TlVBr6 (C2/m) | r2SCAN | mean distance d_avg of the 10 nearest atoms from the Tl site: 3.602 Å